First-principles data

rutile SnO2(100) surface (P42/mnm), 7.2 Å thick film by LDA → ionization energy 8.3 eV; vs experiment: SnO2 (P42/mnm): ionisation energy 7.9 eV
Al3 As1 N2(100) surface (Imm2), 6.6 Å thick film by PBE+D3(BJ) → ionization energy 5.2 eV
InGa3AlAs5 (Cm), (010) surface, 6.2 Å film by HSE06@PBE → ionization energy 5.4 eV
Pd1 Pt1 S2(100) surface (P2/m), 9.2 Å thick film by HSEsol → ionization energy 6.2 eV
ordered In0.5Al0.5P0.5As0.5(11-20) surface (R3m), 6.2 Å thick film by HSE06 → ionization energy 5.7 eV
ordered Ga0.5Al0.5P(11-20) surface (P3m1), 3.8 Å thick film by PBEsol → ionization energy 5.9 eV
ZnO (P42/mnm), (100) surface, 5.5 Å film by HSE06@PBE → ionization energy 7.0 eV; vs experiment: ZnO (P63mc): ionisation energy 8 eV (approximate)
In2AlSbAs2 (P3m1), (11-20) surface, 4.4 Å film by PBE → ionization energy 5.2 eV
Cd1 Sb1(010) surface (Pbca), 8.3 Å thick film by PBE → ionization energy 4.5 eV
C, Si substituting for C in a sheet, 3.12% Si by LAK (remark: doubtful) → ionization energy 4.5 eV
GaAl4As5 (Cm), (010) surface, 6.0 Å film by HSE06@PBE → ionization energy 5.7 eV
C1 Ge1, 2D sheet by LDA → ionization energy 4.7 eV
chalcopyrite BeSiAs2(110) surface, 11.3 Å thick film by HSE06@PBE → ionization energy 5.5 eV
trigonal Te (P3121), (0001) surface, 6.0 Å film by HSE06+D3(BJ) → ionization energy 6.0 eV; vs experiment: Te (P3121): ionisation energy 4.9 eV (photoemission threshold)
N5 Sc3 Y2(100) surface (C2/m), 14.3 Å thick film by PBE → ionization energy 3.1 eV
AlAs, (110) film, about 12 Å thick, with Sb for the outermost As by rSCAN → ionization energy 5.0 eV
SiO2, (100) film, about 8 Å thick, with Se for the outermost O by HSE06 → ionization energy 6.5 eV
ordered In0.5Ga0.5Se (R3m), 2D sheet, 3 layers thick by HSE06 (remark: doubtful) → ionization energy 6.0 eV
Cd1 Ge1 Sr1 Te4, (100)-oriented film, around 13 Å in thickness, indices relative to the ordered structure's axes by HSE06@PBE → ionization energy 5.8 eV
ordered Sn0.5Ge0.5Te(010) surface (Cm), 10.7 Å thick film by HSE06@PBE → ionization energy 4.9 eV
ordered InSe0.5S0.5, Sb_Se center in a sheet, with 11.1% antimony and -1.2% equibiaxial strain in the sheet plane by HSEsol (remark: doubtful) → ionization energy 5.9 eV
B2 Ba2 Ca1 O6(100) surface (C2/m), 12.6 Å thick film by HSE06@PBE → ionization energy 5.3 eV
ordered Ga0.4Al0.6As0.8Sb0.2(11-20) surface (R3m), 6.1 Å thick film by PBEsol → ionization energy 5.1 eV
beta-PbF2(111) surface, 6.9 Å thick film by PBE → ionization energy 6.6 eV